Compound & Symmetry & Case & Functional & Result \\
\hline
Na2S4O6·2H2O & C2 & - & r²SCAN & per-axis rms displacement of Na atoms from equilibrium at 0 K 0.071 Å; per-axis rms displacement of H atoms from equilibrium at 0 K 0.166 Å; per-axis rms displacement of S atoms from equilibrium at 0 K 0.057 Å; per-axis rms displacement of O atoms from equilibrium at 0 K 0.077 Å \\
Co$_2$RaN$_2$ & I4/mcm & - & r2SCAN + spin-orbit coupling & MAE/V 0.18 MJ/m³; magnetocrystalline anisotropy energy 0.048 meV per magnetic atom \\
IrSnAuSe$_3$ & Cmcm & - & r²SCAN & electric field gradient (EFG) V$_{zz}$ at gold nuclei -26.5 ×10²¹ V/m²; EFG asymmetry parameter η at the Au site 0.85; Au NQCC (absolute value) 351 MHz; highest zero-field quadrupole resonance frequency of the Au nuclei 195 MHz \\
SnCaF$_6$ & Fm$\bar{3}$m & Sb at the Sn position (SbSn), under the most favorable growth conditions for the defect & r2SCAN with HSE06 band edges & defect formation energy at mid-gap -0.29 eV \\